According to GGA-PBEsol, LaMn2Ge2N [Cmmm] (-1% biaxial strain in the (001) plane) has a lattice constant a of 5.590 Å, a lattice constant b of 5.599 Å, a lattice constant c of 5.556 Å, a density of 7.793 g/cm³, a mean distance to the nearest neighbour of 2.283 Å and a shortest distance from La to its first shell of neighbours of 2.778 Å.

At the r²SCAN level, Ba3LaO4 [C2/m] (-4.5% biaxial strain in the (001) plane) shows a longest distance from La to its first shell of neighbours of 2.523 Å and a strain normal to the (001) plane of 3.681 %.

At the MACE-MPA-0 (machine-learned potential) level, FeCo2Sn4 [I4/mmm] shows a lowest optical phonon at the zone centre (negative if imaginary) of -57.18 cm⁻¹.

At the PET-OMAD-S (machine-learned potential) level, CsBr (caesium bromide) [P63/mmc] (started as wurtzite) shows a volume of 57.5 Å³/atom.

According to HISS+SOC, ordered PbS0.75Te0.25 [R3m] (remark: doubtful: it relaxed to a cell whose proportions differ from the given one's by over 8%) has a volume of 31.3 Å³/atom.

At the rigid-ion Morse (force field) level, alpha-PbO2-type germanium(IV) oxide (+3.6% shear strain between [001] and [010]) shows a lowest optical phonon at the zone centre (negative if imaginary) of 178.1 cm⁻¹.

According to GGA-PBEsol, NbRh2Cu [P4/mmm] has a lowest optical phonon at the zone centre (negative if imaginary) of 139.3 cm⁻¹.

According to HSE, CuMo5 [Cmmm] has a volume of 15.0 Å³/atom.

According to HSE, KSnH [P21/m] has a calculated smallest direct gap of 0.886 eV.

According to GGA-PBEsol, Hf2MoRu [P4/mmm] has an elastic Debye temperature of 299.9 K.

At the LDA level, SrAl2SnO6 [R-3] shows a mean electron mass of 0.42 m_e.

At the GGA-PBEsol level, Ag4CaAs2 [R-3m] shows an elastic constant C33 of 90.72 GPa, an elastic constant C44 of 21.60 GPa, a Poisson's ratio (Hill average) of 0.366, a longitudinal speed of sound in a polycrystal of 3.652 km/s, a transverse speed of sound in a polycrystal of 1.681 km/s and an elastic Debye temperature of 211.2 K.